First-principles data

Task: estimate the r²SCAN with HSE06 band edges result for a Na-on-Y antisite defect in FNaO₄PY (C2/m) (remark: further charges may be stable).
Answer: transition level above valence band (-1/-2) 2.44 eV and transition level below conduction band (-1/-2) 5.08 eV

Q: What does HSE06 give for Nb at the Ti position in strontium titanium nitride SrTiN₂ (P4/nmm) (remark: further charges may be stable)?
A: The transition level above valence band (+1/0) is 1.96 eV and the transition level below conduction band (+1/0) is 0.00 eV.